We ran PBE on Fe3Se4 (#12) (ferromagnetic configuration) and found that its DOS near EF (about ±0.4 eV) is 0.833 states/eV per atom, its electron spin polarization in an energy window around EF is -21.43 % and its largest atomic spin magnetic moment is 1.202 μB. As measured, Fe3Se4 (monoclinic, pseudo NiAs type, C2/m) has an ordered moment of 2.27 μB (powder, for Fe, 4.2 K, Fe(2) site, 4(i), neutron diffraction).
We ran RPBE on TiHf2VO8 (#3) (fixed TiHf2NbO8 cell) (remark: doubtful: the average over energy may be far from the value at the Fermi level itself, and can even change the other way) and found that its DOS near EF (about ±0.4 eV) is 0.267 states/eV per atom and its electron spin polarization in an energy window around EF is 99.33 %.